{"compound": "the reaction SiH3CH3* → SiH2CH3* + H* on Si-terminated NiSi2(111) precovered with 5.2 CH3 per nm²", "system": "1.15 nm² cell", "method": "rev-vdW-DF2", "remark": "this method missed its lab check on clean surfaces' barriers", "activation barrier from the adsorbed reactant [eV]": 0.88, "reverse activation barrier from the separately adsorbed products [eV]": 1.34, "energy of the transition state relative to the gas-phase reactant [eV]": 0.61, "energy of the transition state less that on the clean surface, both relative to the gas [eV]": 0.15}
{"compound": "bare (111)-oriented palladium surface", "system": "Hf atom (bonded to 3 N and 5 C) of intact adsorbed HfCp(NMe2)3, coverage 0.95 per nm²", "method": "r²SCAN ΔSCF on r²SCAN+rVV10 geometries", "remark": "its lab check passed, but had no case like this; its calibration, in a metal, may not carry over; less sure for a transition metal in a compound", "core-level Hf 4f7/2 binding energy (from the Fermi level, calibrated to one measured line) [eV]": 16.05}
{"compound": "ScF3(100), fivefold site", "system": "reaction Sc* + 3 F* + 2 N2H4(g) → Sc vacancy + ScF3(N2H4)2(g) at a top Sc atom (originally bonded to 5 F), 1.62 nm² cell", "method": "HSE06-D3(BJ)//r²SCAN+rVV10", "remark": "not checked against measurements; includes a rearrangement of the surface; the vacancy's form may be peculiar to r2SCAN+rVV10", "overall reaction energy per atom removed [eV]": 3.22}
{"compound": "Ti monomer on Zn(0001)", "method": "GGA-PBEsol", "remark": "the same calculation in r2SCAN+rVV10 missed its lab check on barriers; functionals disagree on its spin", "hopping diffusion barrier in the easiest direction [eV]": 0.645}
{"compound": "reaction Si3H8* → SiH3SiH2* + SiH3* on Co/Si-terminated CoSi(100) precovered with 4.3 PF3 per nm²", "system": "1.17 nm² cell", "method": "RPBE//rev-vdW-DF2", "remark": "not checked against measurements", "reaction energy (each species adsorbed separately) [eV]": 0.18}
{"compound": "amorphous Ga-Zn oxide (Ga:Zn = 2:1)", "system": "Ga atom (bonded to 5 O at 1.87 to 1.95 Å), defect-free, quenched sample 5", "method": "LAK on r²SCAN geometries", "remark": "such values missed their lab check; a learned potential made the glass; the sign means little, as η is near 1", "quadrupole coupling C_Q of ⁷¹Ga [MHz]": -11.5}
{"compound": "CH3NH on Al/Ru-terminated RuAl(110)", "method": "r²SCAN+rVV10//rev-vdW-DF2", "remark": "the same calculation in rev-vdW-DF2 missed its lab check; the slab's lower magnetic state isn't used", "formation energy (against CH4(g), NH3(g) and H2(g)) [eV]": 0.28}
{"compound": "tungstenite (WS2)", "space_group": "P63/mmc", "system": "complex of substitutional nitrogen on the sulfur site and a vacancy on the sulfur sublattice, 2H polytype, at the measured lattice, charge -1, C1 symmetry, local vibrational mode: the 3rd highest of 4", "method": "GGA-PBEsol", "harmonic wavenumber [cm-1]": 546}